DFT results

At the MACE-MPA-0 (machine-learned potential) level, Zn_Al in AlCo2Si2 in P-3m1 (1 in 9) shows a ΔE_sub of 0.87 eV.
According to r2SCAN meta-GGA, Zn substituting for Pd (next to 4 Ag and 8 Pd) in Pd3Ag in Cmmm (1 in 27) has a ΔE_sub of -1.20 eV.
According to DFT-LDA, Pb_Si in Y5Si3 in P6_3/mcm (1 in 12) has a ΔE_sub of 0.28 eV.
At the DFT (PBEsol) level, Cd_Ga in Ga2MnBaGe in P2/m (1 in 12) shows a ΔE_sub of 0.65 eV.
At the DFT (PBEsol) level, Y_La in LaAcRb2Se4 in P2/m (1 in 4) shows a ΔE_sub of 0.26 eV.
At the HSE06 hybrid DFT level, W substituting for V in VRh in P4/mmm (1 in 16) shows a ΔE_sub of 0.49 eV.
According to rev-vdW-DF2, Se_S (site 4 of 5) in TaHf2S5Te in P3m1 (1 in 20) (remark: doubtful: it includes the strain energy of another functional's geometry) has a ΔE_sub of 0.64 eV.
According to rev-vdW-DF2, Ag substituting for Zr in ZrTe in P-6m2 (1 in 18) (remark: doubtful: it includes the strain energy of another functional's geometry) has a ΔE_sub of 2.61 eV.
At the HSE06 hybrid DFT level, Sb_Zn in chalcopyrite zinc silicon diarsenide (1 in 16) (remark: doubtful) shows a ΔE_sub of 3.69 eV.
According to r2SCAN meta-GGA, Mn_Cu in Al4CuMo in P4/mmm (1 in 4) has a ΔE_sub of 1.23 eV.
At the BEEF-vdW level, In_Ga in GaZnCoRh in F-43m (1 in 8) shows a ΔE_sub of 0.98 eV.
At the DFT-LDA level, I_Te (site 2 of 4) in TiHfTe4 in P-3m1 (1 in 24) (remark: doubtful: it includes the strain energy of another functional's geometry) shows a ΔE_sub of -0.67 eV.
At the DFT-LDA level, Sn_Sb (next to 4 Ga) in AlGa3Sb4 in C222_1 (1 in 16) (remark: doubtful: it includes the strain energy of another functional's geometry) shows a ΔE_sub of 0.54 eV.
At the MACE-MPA-0 (machine-learned potential) level, Y_Pa in protactinium diphosphide in P4/nmm (1 in 8) shows a ΔE_sub of 0.17 eV.
At the rVV10 level, P_C in 3R graphite (carbon) (1 in 64) shows a ΔE_sub of 3.53 eV.
According to DFT (PBEsol), Cl_F in K3H2F in I4/mmm (1 in 9) has a ΔE_sub of 1.64 eV.
According to r2SCAN meta-GGA, Ga_Mg in MoMgN2 in P6_3/mmc (1 in 8) has a ΔE_sub of 3.48 eV.
According to HSE06 hybrid DFT, B_C in CuCo3LaC in P6/mmm (1 in 6) (remark: doubtful: it includes the strain energy of another functional's geometry) has a ΔE_sub of -0.58 eV.
At the r2SCAN meta-GGA level, Zn_Ga (site 2 of 5) in Ga5In2P4As3 in Cm (1 in 10) shows a ΔE_sub of 0.83 eV.
According to PET-MAD-S 1.6 (machine-learned potential), S_C (site 4 of 4) in NbTa3Ti4C8 in P-1 (1 in 16) has a ΔE_sub of 0.44 eV.
At the DFT (PBEsol) level, Zr_Sc in scandium dioxide in C2/m (1 in 8) shows a ΔE_sub of 0.83 eV.
At the SevenNet-0 (machine-learned potential) level, F_N in Zr2HfN in R-3m (1 in 7) shows a ΔE_sub of 0.44 eV.
According to PET-OMat-S (machine-learned potential), Se substituting for Br in K2RuBr6 in Fm-3m (1 in 24) has a ΔE_sub of 1.19 eV.
At the DFT (PBEsol) level, Cu_Au in AuNb3 in P4/mmm (1 in 8) shows a ΔE_sub of 0.72 eV.
At the vdW-DF-cx level, P_O in molybdenum trichloride oxide in C2 (1 in 6) (remark: doubtful: it includes the strain energy of another functional's geometry) shows a ΔE_sub of 4.39 eV.
At the DFT (PBEsol) level, Cd substituting for Ru in RuAl2 in Fddd (1 in 8) shows a ΔE_sub of 4.19 eV.
According to r2SCAN meta-GGA, Cr_Ti in Au4Ti in C2/m (1 in 6) has a ΔE_sub of 1.07 eV.
At the HSE06 hybrid DFT level, In_Hg in HgKC2N2I in Cmcm (1 in 6) (remark: doubtful: it includes the strain energy of another functional's geometry) shows a ΔE_sub of 1.23 eV.
At the r2SCAN meta-GGA level, Sn_Al (site 1 of 2) in Al3Ba2 in P-1 (1 in 18) shows a ΔE_sub of -0.63 eV.
According to DFT (PBEsol), Cd_In (11-fold site) in In3Pt2 in P-3m1 (1 in 18) has a ΔE_sub of 0.17 eV.
According to SevenNet-l3i5 (machine-learned potential), Li_Pd in Pd2B in Pnnm (1 in 16) has a ΔE_sub of 0.12 eV.
According to r2SCAN meta-GGA, S substituting for Se in CdSe in Fm-3m (1 in 27) has a ΔE_sub of -0.12 eV.